{"formula": "A7 Sb", "case": "(0001) surface, 14.7 Å slab", "xc": "DFT-PBEsol", "work function φ [eV]": 4.3, "experiment": "Sb (rhombohedral, R-3m): work function 4.55 eV"}
{"formula": "PtHfS₄", "sg": "P2/m", "case": "free-standing 2D crystal, number of layers: 3", "xc": "DFT-PBEsol", "remark": "doubtful: the cells may differ in a second way, such as a distortion that only some of them made, so their differences needn't come from the stated change", "computed VBM–CBM gap [eV]": 0.8}
{"formula": "NaAsH₆", "sg": "R3̄m", "xc": "DFT-PBE", "electronic density of states near the Fermi level (within about 0.4 eV) [states/eV per atom]": 0.060}
{"formula": "MnMgGe", "sg": "P4/nmm", "case": "(100) surface, 3.9 Å slab", "xc": "DFT-PBE", "work function φ [eV]": 4.0}
{"formula": "ZrTi₂CN₂", "sg": "P3m1", "xc": "PET-OMat-S (machine-learned potential)", "bulk modulus B [GPa]": 248}
{"formula": "Sn₂Co", "sg": "I4/mcm", "case": "(101) surface, 4.1 Å slab", "xc": "DFT-PBE", "work function φ [eV]": 4.4}
{"formula": "NiO₈ICl", "sg": "R3", "case": "free-standing 2D crystal, 1L", "xc": "rVV10", "largest local spin magnetic moment μ_spin [μB]": 1.523}
{"formula": "InTi₂N MAX phase", "xc": "DFT-PBEsol", "lattice parameter along the a axis [Å]": 3.053, "lattice parameter c [Å]": 13.90, "experiment": "a = 3.07, c = 13.97 Å (hexagonal)"}